Calculated properties

Compound; Space group; System; Method; Remark; Result; experimental value
epsilon1-Cu3Ge; #59; under uniaxial strain of -1% in the [001] direction; PBEsol; -; volume 12.2 Å³/atom; -
tetragonal MgAu2SiSe4; #121; -; SCAN; -; formation energy -0.42 eV/atom; -
B1 ScP; -; -; r2SCAN; -; density of states within about 0.2 eV of the Fermi level 0.104 states/eV per atom; -
tetragonal Sr2OPo; #129; -; HSE06; -; volume 28.2 Å³/atom; -
rhombohedral CaMgS2; #166; -; LDA; doubtful: it includes the strain energy of another functional's geometry; formation energy -1.95 eV/atom; -
tetragonal Au3Cu; #139; -; r2SCAN; -; "density of states within about 0.2 eV of the Fermi level 0.269 states/eV per atom; mean Fermi velocity 11.88 10⁵ m/s"; -
tetragonal FePd2Cu; #123; -; optPBE-vdW; -; formation energy -0.09 eV/atom; -
AgNa2LaI6; R3; -; SevenNet-l3i5+D3(BJ) (machine-learned potential); -; "shear modulus (Hill average) 4.10 GPa; Young's modulus (Hill average) 11.56 GPa; elastic constant C11 25.64 GPa; elastic constant C12 17.43 GPa; elastic constant C13 19.47 GPa; elastic constant C33 31.28 GPa"; -
Ru2Rh4In5Ga; I4mm; +2% uniaxial strain along [110]; r2SCAN; -; volume 16.0 Å³/atom; -
monoclinic Sb4O2S2TeSe; #8; under uniaxial strain of -1% in the [010] direction; TM; -; computed smallest direct gap 0.708 eV; -
orthorhombic SnO2; #62; -; DD-PBE0; -; computed smallest direct gap 4.136 eV; SnO2 (P42/mnm): band gap = 3.6 eV (n-type)
half-Heusler NbIrSn; -; -; MACE-MPA-0 (machine-learned potential); -; volume 20.5 Å³/atom; -
B1 AlN; -; under uniaxial strain of -0.8% in the [111] direction; LDA; -; computed band gap 4.58 eV; unstrained AlN (hexagonal, P63mc): band gap = 5.9 eV (293 K)
AgCu3Al2; P3m1; -; r2SCAN; -; resistivity times mean free path, ρλ (along c) 9.843 10⁻¹⁶ Ω m²; -
L12 Fe3Pt; -; -1.5% equibiaxial strain in (111); LDA; doubtful; "energy relative to the unstrained cell 12.81 meV/atom; mean in-plane stress, positive in tension -12.78 GPa"; -
trigonal CsMgSbBr6; #149; at a pressure of 1.5 GPa; r2SCAN; -; volume 36.0 Å³/atom; -